With r²SCAN, we obtain for GaTiF7 (P3121) a bulk modulus of 32 GPa. With r²SCAN, we obtain for AgMgAuHfO4 (No. 51) a bulk modulus of 136 GPa. Calculations on SrRh3O6 (No. 12) with r²SCAN yield a bulk modulus of 97 GPa. With r²SCAN, we obtain for Fe6CoAl (No. 123) a bulk modulus of 174 GPa. Calculations on NaGeNbO5 (No. 14) with r²SCAN yield a bulk modulus of 81 GPa. Calculations on MnPt2Cu (No. 123) with r²SCAN yield a bulk modulus of 195 GPa. Calculations on DySbO3 (No. 62) with r²SCAN yield a bulk modulus of 115 GPa. Calculations on SbB4As3O16 (No. 81) with r²SCAN yield a bulk modulus of 54 GPa. With r²SCAN, we obtain for Cu3PSe3S (No. 31) a bulk modulus of 75 GPa. Calculations on Sm3Sb5O12 (No. 217) with r²SCAN yield a bulk modulus of 67 GPa. Calculations on BiMg2VO6 (Pnma) with r²SCAN yield a bulk modulus of 87 GPa. With r²SCAN, we obtain for RhPt6Ge (No. 107) a bulk modulus of 229 GPa. With r²SCAN, we obtain for ScHf6Pt7Ge7 (No. 146) a bulk modulus of 157 GPa. Calculations on MnRh2ZnSb (No. 156) with r²SCAN yield a bulk modulus of 142 GPa. Calculations on TlVMoO6 (No. 2) with GGA-PBEsol yield a bulk modulus of 41 GPa. Calculations on ScGaSiO5 (Pnma) with r²SCAN yield a bulk modulus of 143 GPa. Calculations on CoAl2VO6 (R3) with r²SCAN yield a bulk modulus of 227 GPa. With r²SCAN, we obtain for LiMn2Si2Te6 (No. 146) a bulk modulus of 34 GPa. Calculations on LaIr2Si2 (No. 139) with GGA-PBEsol yield a bulk modulus of 163 GPa. With r²SCAN, we obtain for NaCaAu2As2 (No. 164) a bulk modulus of 50 GPa. With r2SCAN+rVV10, we obtain for LiIn5Se4S4 (No. 216) a bulk modulus of 58 GPa. Calculations on Sc3O (No. 164) with r²SCAN yield a bulk modulus of 75 GPa. With r²SCAN, we obtain for ScNb3Mo2N6 (P-6) a bulk modulus of 321 GPa. With r²SCAN, we obtain for Cs2NaYH3F3 (No. 166) a bulk modulus of 25 GPa.